First-principles data

VNiB (space group Pnma) / r2SCAN / Wulff-shape surface energy Σγ_hkl A_hkl/ΣA_hkl 3.26 J m-2 / relative area of the most exposed facet family in the Wulff construction 34 % / flatness of the Wulff construction 1 / elongation of the Wulff shape 1.04 / equilibrium morphology sphericity 0.95 / formation energy of a 5 nm nanoparticle -0.340 eV/atom
Ti3MoAl2 (space group P-3m1) / r2SCAN / shear modulus of elasticity 76 GPa / Young's modulus 193 GPa
CaCo7Al16O32 (space group P-43m) / r2SCAN+U (remark: the magnetic order is undecided) / magnetization M 0.05 μ_B/atom
Mg15ZnS16 (space group P-42m) / r2SCAN / r2SCAN-calculated ε_inf 3.85